formula & space group & system & method & remark & result \\
\hline
rhombohedral Sc$_7$Cl$_{12}$ & No. 148 & - & DFT-PBEsol & - & density of states within about 0.4 eV of the Fermi level 0.711 states/eV per atom \\
rhombohedral Co$_3$GaAl$_3$ & No. 166 & Ga-site In (InGa), 1/4 substitution & EV93 & - & density of states within about 0.4 eV of the Fermi level 0.496 states/eV per atom; spin polarisation near the Fermi level 14.37 %; net spin moment of the cell 3.308 μB; largest spin moment on one atom 0.372 μB \\
monoclinic TiPSe$_4$ & No. 10 & - & rev-vdW-DF2 & - & density of states within about 0.4 eV of the Fermi level 0.387 states/eV per atom \\
hexagonal MgV$_4$GaC$_2$ & No. 187 & neutral C-site vacancy (v$_\text{C}$), supercell size: 32 atoms & hybrid DFT (HSE06) & - & density of states within about 0.4 eV of the Fermi level 0.505 states/eV per atom \\
monoclinic Sr$_2$ScZrO$_6$ & No. 12 & - & DFT (LDA) & - & density of states within about 0.4 eV of the Fermi level 0.858 states/eV per atom \\
orthorhombic Mn$_5$FeCo$_6$ & No. 65 & neutral Co-site vacancy (VCo) (next to 2 Fe and 6 Mn), supercell size: 36 atoms & DFT-PBEsol & - & density of states within about 0.4 eV of the Fermi level 0.912 states/eV per atom; spin polarisation near the Fermi level 61.32 %; net spin moment of the cell 71.8 μB; largest spin moment on one atom 2.878 μB \\
Mg8Au3Bi2 & Cmmm & - & r2SCAN-L & - & density of states within about 0.4 eV of the Fermi level 0.273 states/eV per atom \\
monoclinic Li$_4$Ba$_2$Cd$_4$Si$_3$Ge & No. 8 & - & DFT-PBEsol & - & density of states within about 0.4 eV of the Fermi level 0.261 states/eV per atom; energy of mixing from Li2BaCd2Ge2 and Li2BaCd2Si2 in the R-3m structure 0.463 meV/atom \\
rhombohedral Ag$_4$Cu$_3$ & No. 166 & neutral Cu-site vacancy (VCu) (next to 3 Ag and 9 Cu), supercell size: 28 atoms & r2SCAN+SOC & - & density of states within about 0.4 eV of the Fermi level 0.272 states/eV per atom \\
Ba2MoW5Se6 & Pm & - & DFT-PBEsol & doubtful & density of states within about 0.4 eV of the Fermi level 0.382 states/eV per atom \\
monoclinic CoIrPt$_4$Al$_8$ & No. 12 & - & DFT (LDA) & - & density of states within about 0.4 eV of the Fermi level 0.208 states/eV per atom \\
tetragonal Ti$_2$RhSi$_2$ & No. 127 & Si-site Ga (GaSi), 1/12 substitution & hybrid DFT (HSE06) & - & density of states within about 0.4 eV of the Fermi level 0.309 states/eV per atom \\